Calculated properties

formula, method, remark, result
one Ni atom on unsupported monolayer hexagonal BN containing a Stone-Wales defect, r2SCAN+rVV10, not checked against measurements; the atom heals the defect, "permeation barrier through the sheet from the upper side, relative to the adsorption site where the atom lands 0.86 eV; energy barrier for penetration through the sheet from below, measured from the landing site 1.22 eV"
one Mn atom on free-standing graphene with a divacancy whose 4 rim atoms are replaced by O, r2SCAN+rVV10, not checked against measurements; assumes that the spin changes freely, penetration barrier through the sheet from the landing site 1.09 eV
"one Ir atom on free-standing single-layer 1H-MoS2 with 2 S vacancies at nearest separation across the two faces, at +4% (tensile) biaxial strain", RPBE on r2SCAN+rVV10 geometries, not checked against measurements; leaving the opening costs more, penetration barrier through the sheet from the landing site 0.53 eV
single Sr atom on free-standing graphene with a C monovacancy whose 3 edge atoms are substituted by N, HSE06+rVV10 on r2SCAN+rVV10 geometries, not checked against measurements, penetration barrier through the sheet from the landing site 7.04 eV
one hafnium atom on an unsupported 1H-MoS2 monolayer with two neighbouring columns of sulfur removed, HSE06+rVV10 on r2SCAN+rVV10 geometries, not checked against measurements; a trap on the path costs more to leave; leaving the opening costs more, penetration barrier through the sheet from the landing site 2.08 eV
one Ta atom on free-standing monolayer h-BN with a divacancy, HSE06+rVV10 on r2SCAN+rVV10 geometries, not checked against measurements; leaving the opening costs more, penetration barrier through the sheet from the landing site 0.98 eV
single Bi atom on freestanding graphene with an alternating N/O-substituted divacancy of 4 rim atoms, rev-vdW-DF2 on r2SCAN+rVV10 geometries, "not checked against measurements; the highest hop lies on one face, not in the crossing", penetration barrier through the sheet from the landing site 1.33 eV
one Fe atom on free-standing pristine monolayer 1T-TiS2, HSE06+rVV10 on r2SCAN+rVV10 geometries, not checked against measurements, penetration barrier through the sheet from the landing site 1.77 eV
one Al atom on a free-standing h-BN monolayer with a four-atom vacancy (one N atom plus its three nearest neighbors removed), r2SCAN+rVV10, "not checked against measurements; the atom falls into the opening, which then holds it; leaving the opening costs more", penetration barrier through the sheet from the landing site 0.00 eV
isolated Pb atom on a suspended pristine 1T-SnS2 monolayer, RPBE on r2SCAN+rVV10 geometries, "not checked against measurements; may not be converged; the highest hop lies on one face, not in the crossing", penetration barrier through the sheet from the landing site 1.57 eV
Ni adatom on a free-standing 1H-WSe2 monolayer containing a single top-layer Se vacancy, HSE06+rVV10 on r2SCAN+rVV10 geometries, not checked against measurements; the path crosses beside the opening, "permeation barrier through the sheet from the upper side, relative to the adsorption site where the atom lands 3.05 eV; energy barrier for penetration through the sheet from below, measured from the landing site 1.22 eV"
one Al atom on free-standing monolayer 1H-WS2 with a vacancy of one W and all its six S neighbours, r2SCAN+rVV10, "not checked against measurements; the empty opening is metastable; the atom falls into the opening, which then holds it; leaving the opening costs more", penetration barrier through the sheet from the landing site 0.00 eV
one V atom on a substrate-free 1T-HfS2 single layer with an isolated S vacancy in the upper atomic plane of S, RPBE on r2SCAN+rVV10 geometries, not checked against measurements; assumes that the spin changes freely, "permeation barrier through the sheet from the upper side, relative to the adsorption site where the atom lands 2.19 eV; energy barrier for penetration through the sheet from below, measured from the landing site 2.74 eV"
"Pd adatom on free-standing 1H-WSe2 monolayer with a WSe_3 vacancy cut from the upper face, one W removed with three of its Se neighbours", rev-vdW-DF2 on r2SCAN+rVV10 geometries, not checked against measurements; leaving the opening costs more, "permeation barrier through the sheet from the upper side, relative to the adsorption site where the atom lands 0.51 eV; energy barrier for penetration through the sheet from below, measured from the landing site 0.00 eV; penetration barrier through the sheet from the most stable site 0.64 eV"
one Rh atom on free-standing monolayer h-BN with a single B vacancy whose 3 rim atoms are replaced by O, r2SCAN+rVV10, not checked against measurements; a trap on the path costs more to leave, penetration barrier through the sheet from the landing site 1.52 eV
one Cd atom on free-standing pristine monolayer h-BN, RPBE on r2SCAN+rVV10 geometries, not checked against measurements, penetration barrier through the sheet from the landing site 10.36 eV
"one Ir atom on free-standing pristine graphene, at 4% biaxial tension", r2SCAN+rVV10, not checked against measurements, penetration barrier through the sheet from the landing site 4.76 eV
single V atom on free-standing ML 1H-WS2 with one empty S column, r2SCAN+rVV10, not checked against measurements, penetration barrier through the sheet from the landing site 3.28 eV
Ca adatom on a free-standing 1H-MoSe2 monolayer containing a single top-layer Se vacancy, r2SCAN+rVV10, not checked against measurements; assumes that the spin changes freely, "permeation barrier through the sheet from the upper side, relative to the adsorption site where the atom lands 5.66 eV; energy barrier for penetration through the sheet from below, measured from the landing site 4.11 eV"
single Al atom on free-standing graphene with a C monovacancy whose 3 edge atoms are substituted by N, HSE06+rVV10 on r2SCAN+rVV10 geometries, not checked against measurements; leaving the opening costs more, penetration barrier through the sheet from the landing site 1.79 eV
one Ag atom on substrate-free monolayer 1H-WS2 with one vacant W site, rev-vdW-DF2 on r2SCAN+rVV10 geometries, not checked against measurements; leaving the opening costs more, penetration barrier through the sheet from the landing site 0.02 eV
"single In adatom on suspended graphene with one C vacancy, biaxially stretched by 6%", RPBE on r2SCAN+rVV10 geometries, not checked against measurements, penetration barrier through the sheet from the landing site 0.68 eV
single Cs atom on free-standing graphene with a C monovacancy whose 3 edge atoms are substituted by N, rev-vdW-DF2 on r2SCAN+rVV10 geometries, not checked against measurements; assumes that the spin changes freely, penetration barrier through the sheet from the landing site 10.97 eV
Hf adatom on a free-standing 1H-TaS2 monolayer containing a single top-layer S vacancy, RPBE on rev-vdW-DF2 geometries, not checked against measurements, "permeation barrier through the sheet from the upper side, relative to the adsorption site where the atom lands 2.13 eV; energy barrier for penetration through the sheet from below, measured from the landing site 1.87 eV"
one Ga adatom on free-standing monolayer 1H-MoS2 with one Mo replaced by Nb, RPBE on r2SCAN+rVV10 geometries, not checked against measurements, penetration barrier through the sheet from the landing site 6.61 eV
Cr adatom on a free-standing 1H-WS2 monolayer containing a single top-layer S vacancy, RPBE on r2SCAN+rVV10 geometries, not checked against measurements; assumes that the spin changes freely, "permeation barrier through the sheet from the upper side, relative to the adsorption site where the atom lands 4.29 eV; energy barrier for penetration through the sheet from below, measured from the landing site 3.02 eV"
"one W atom on free-standing graphene with a single C vacancy, at 4% biaxial tension", RPBE on r2SCAN+rVV10 geometries, not checked against measurements; leaving the opening costs more, penetration barrier through the sheet from the landing site 2.92 eV
one Mn atom on free-standing monolayer 1T-HfS2 with one S vacancy in the upper face, RPBE on r2SCAN+rVV10 geometries, not checked against measurements, "permeation barrier through the sheet from the upper side, relative to the adsorption site where the atom lands 2.10 eV; energy barrier for penetration through the sheet from below, measured from the landing site 2.44 eV"
one Zr atom on free-standing graphene with a trivacancy, rev-vdW-DF2 on r2SCAN+rVV10 geometries, not checked against measurements; leaving the opening costs more, penetration barrier through the sheet from the landing site 0.07 eV
one Na adatom on freestanding intact graphene with the in-plane lattice expanded by 6% biaxially, HSE06+rVV10 on r2SCAN+rVV10 geometries, not checked against measurements, penetration barrier through the sheet from the landing site 11.03 eV
one Sn atom on free-standing monolayer 1H-WS2 with O in place of one S of the upper face, RPBE on r2SCAN+rVV10 geometries, not checked against measurements; assumes that the spin changes freely, "permeation barrier through the sheet from the upper side, relative to the adsorption site where the atom lands 6.93 eV; energy barrier for penetration through the sheet from below, measured from the landing site 7.07 eV"
single Hf atom adsorbed on unsupported monolayer h-BN with an O-substituted B vacancy (3 rim sites occupied by O), RPBE on r2SCAN+rVV10 geometries, not checked against measurements, penetration barrier through the sheet from the landing site 2.25 eV